| crystal | space group | case | method | adsorption energy of NH2 by r2SCAN [eV] |
|---|---|---|---|---|
| Ca4GeSi | Pmc21 | (010) surface | r²SCAN | -1.08 |